Simulation summary

When Mn substituting for Ni in V7Ni (space group I4/mmm) (1 in 4) is calculated with DFT-r2SCAN, the N(E) within ~0.4 eV of EF is 1.095 states/eV per atom.
When β-tungsten(VI) oxide (space group Pbcn) is calculated with PBE0, the computed maximum bandgap in the neighbourhood of the Fermi energy is 3.611 eV and the computed E_LUMO − E_HOMO is 3.611 eV. When WO3 (P21/c) is measured, the band gap is 2.7 eV (indirect).
When Sn₄S₃SeTe₄ (space group P3m1) is calculated with rVV10, the N(E) within ~0.4 eV of EF is 0.491 states/eV per atom.
We ran DFT-r2SCAN on the point defect Lu_Er in ErCuSi (space group P6₃/mmc) (1 in every 8 substituted) and found that its spin polarization P close to the Fermi level is -72.84 %, its net spin magnetisation per cell is 20.68 μ_B and its maximum local spin moment is 2.880 μ_B.
We ran B3LYP on RbAuO (space group I4/mmm) and found that its computed band gap is 3.05 eV.
We ran DFT-r2SCAN on LiMgH3 (space group R-3) (remark: doubtful) and found that its mh* (harmonic average over directions) is 1.200 m_0.
We ran rVV10 on a neutral H interstitial in Mn2Ga2S5 (space group P-3m1) (36-atom cell, from the pure elements) (remark: not the ground state) and found that its formation energy is 0.94 eV.
We ran PET-OMat-S (machine-learned potential) on Zr₂Ti₂VN₅ (space group I4mm) and found that its formation enthalpy is -1.57 eV atom⁻¹.
When the point defect V_Cu[0] in Pd₃Au₄Cu (space group C2/m) (32 atoms/cell) is calculated with vdW-DF-cx (remark: doubtful: the average over energy may be far from the value at the Fermi level itself, and can even change the other way), the N(E) within ~0.4 eV of EF is 0.607 states/eV per atom.
We ran DD-RSH-CAM on the point defect Pt_Nb in rhombohedral LN (space group R3c) (1 in every 8 substituted) and found that its computed maximum bandgap in the neighbourhood of the Fermi energy is 2.287 eV, its net spin magnetisation per cell is 1 μ_B and its maximum local spin moment is 0.425 μ_B. Measurements on undoped LiNbO3 (R3c) find a band gap of 4.0 eV (approximate).
We ran SG4 on InAl₃P₂As₂ (space group P1) and found that its computed maximum bandgap in the neighbourhood of the Fermi energy is 0.845 eV and its computed E_LUMO − E_HOMO is 0.845 eV.
When the point defect Hᵢ[0] in Ba₂CuZnO₄ (space group P4/mmm) (32 atoms/cell) is calculated with HISS, the N(E) within ~0.4 eV of EF is 0.087 states/eV per atom.